MgHgO2 [R-3m, No. 166], bands: hse06, direction: slowest, kelvin: 600, field: 100, length: 50
functional: ensemble Monte Carlo (on r2SCAN's valleys corrected by HSE06)
remark: with imaginary phonons left out
maximum drift velocity of electrons at 600 K, in the slowest direction: 0.79 10⁷ cm/s
field at which electrons reach 90% of their maximum velocity at 600 K, in the slowest direction: 590 kV/cm
drift velocity of electrons at 100 kV/cm and 600 K, in the slowest direction: 0.17 10⁷ cm/s
mean energy of electrons at 100 kV/cm and 600 K, in the slowest direction: 0.084 eV
mean velocity of electrons over their first 50 nm at 100 kV/cm and 600 K, in the slowest direction: 0.17 10⁷ cm/s
electron mobility along the field by Monte Carlo at 600 K, in the slowest direction: 19 cm²/(V s)